First-principles data

[optPBE-vdW] tetragonal CrMn2Co(110) slab [P4/mmm, #123], 4.0 Å slab (remark: doubtful): magnetic moment per atom = 1.08 Bohr magnetons per atom
[DFT-PBEsol] trigonal RuRhCoAl(11-20) slab [P3m1, #156], 6.8 Å slab: magnetic moment per atom = 0.60 Bohr magnetons per atom
[SOGGA] monoclinic Ir5Pt3Ni2 [Cm, #8]: magnetic moment per atom = 0.05 Bohr magnetons per atom
[hybrid DFT (HSE06)] MnAu8Cu2, (110) film, about 8 Å thick (on the ordered crystal's own axes), with Pd for the outermost Au: magnetic moment per atom = 0.43 Bohr magnetons per atom
[DFT-PBEsol] trigonal YIr2O6(11-20) slab [P-31m, #162], 5.2 Å slab (remark: not the ground state): magnetic moment per atom = 0.08 Bohr magnetons per atom
[hybrid DFT (HSE06)] PtFe [Pmma]: magnetic moment per atom = 1.84 Bohr magnetons per atom [experiment: PtFe (L1_0, P4/mmm): saturation moment per atom 1.7 μB (approximate value, magnetometry)]
[HSEsol] rhombohedral IrCo2NiGa4(10-10) slab [R-3m, #166], 4.7 Å slab: magnetic moment per atom = 0.45 Bohr magnetons per atom
[hybrid DFT (HSE06)] tetragonal ZrMn2B2(100) slab [I4/mmm, #139], 10.1 Å slab: magnetic moment per atom = 1.06 Bohr magnetons per atom
[DFT (r2SCAN)] cubic NbMnRuIr [F-43m, #216]: magnetic moment per atom = 1.23 Bohr magnetons per atom
[DFT (r2SCAN)] rhombohedral Co3PdNi(11-20) slab [R3m, #160], 8.9 Å slab: magnetic moment per atom = 1.34 Bohr magnetons per atom
[hybrid DFT (HSE06)] cubic Ti3In(110) slab [Fm-3m, #225], 6.9 Å slab (remark: doubtful: the cell's symmetry or starting geometry may have kept it from a lower structure): magnetic moment per atom = 0.98 Bohr magnetons per atom
[DFT (r2SCAN)] rhombohedral Fe3Ga2(11-20) slab [R-3m, #166], 4.0 Å slab: magnetic moment per atom = 1.61 Bohr magnetons per atom
[HSE12s] trigonal FeCo5(10-10) slab [P-3m1, #164], 6.8 Å slab (remark: doubtful: the cells may differ in a second way, such as a distortion that only some of them made, so their differences needn't come from the stated change): magnetic moment per atom = 2.25 Bohr magnetons per atom
[rVV10] trigonal Li2ReI6 [P-31m, #162] (remark: not the ground state): magnetic moment per atom = 0.33 Bohr magnetons per atom
[hybrid DFT (HSE06)] cubic MgFeIr2(110) slab [Fm-3m, #225], 8.5 Å slab: magnetic moment per atom = 1.10 Bohr magnetons per atom
[DFT-PBEsol] Ni5Si [C2/m]: magnetic moment per atom = 0.03 Bohr magnetons per atom
[N12] orthorhombic TaV3Pt8Ni4 [I222, #23]: magnetic moment per atom = 0.00 Bohr magnetons per atom
[DFT (LDA)] hexagonal IrNi5(10-10) slab [P-62m, #189], 15.0 Å slab: magnetic moment per atom = 0.61 Bohr magnetons per atom
[hybrid DFT (HSE06)] Ni7Al [I4/mmm], (100) surface, 5.2 Å film (remark: doubtful: the cells may be in different spin or electronic states, so their differences needn't come from the stated change): magnetic moment per atom = 0.72 Bohr magnetons per atom
[DFT (r2SCAN)] Fe2Pd4Ni5 [C2/m]: magnetic moment per atom = 1.02 Bohr magnetons per atom
[DFT-PBEsol] orthorhombic CsRbIrClBr5 [Imm2, #44]: magnetic moment per atom = 0.11 Bohr magnetons per atom
[DFT-PBEsol] tetragonal NdScGe [I4/mmm, #139]: magnetic moment per atom = 1.33 Bohr magnetons per atom
[hybrid DFT (HSE06)] HfNb2Si2, (100) film, about 10 Å thick (on the ordered crystal's own axes), with Ti for the outermost Nb: magnetic moment per atom = 0.25 Bohr magnetons per atom
[DFT-PBEsol] trigonal Ni2H(10-11) slab [P-3m1, #164], 9.6 Å slab: magnetic moment per atom = 0.18 Bohr magnetons per atom
[DFT (r2SCAN)] monoclinic Co3NiCu6 [C2, #5]: magnetic moment per atom = 0.60 Bohr magnetons per atom
[PBEsol+U] monoclinic Na2Li2NpO5 [Cm, #8]: magnetic moment per atom = 0.10 Bohr magnetons per atom
[PBEsol+U] hexagonal CmCl3(10-10) slab [P6_3/m, #176], 6.4 Å slab: magnetic moment per atom = 1.75 Bohr magnetons per atom
[HSEsol] rock-salt plutonium antimonide(001) slab, 9.2 Å slab: magnetic moment per atom = 2.50 Bohr magnetons per atom
[hybrid DFT (HSE06)] hexagonal VGaO3(10-10) slab [P6_3/mmc, #194], 8.2 Å slab: magnetic moment per atom = 0.40 Bohr magnetons per atom
[optB86b-vdW] cubic ScHfRhCo(110) slab [F-43m, #216], 8.9 Å slab: magnetic moment per atom = 0.00 Bohr magnetons per atom
[GAM] monoclinic VO2 (vanadium(IV) oxide) [C2/m, #12]: magnetic moment per atom = 0.33 Bohr magnetons per atom
[DFT-PBEsol] monoclinic CaFeO2Br [C2/m, #12]: magnetic moment per atom = 0.78 Bohr magnetons per atom